Simulation summary

| crystal | symmetry | theory | density of states within about 0.4 eV of the Fermi level [states/eV per atom] |
|---|---|---|---|
| C20H20F6O4PS12 | P-1 | r2SCAN+D3(BJ) | 0.068 |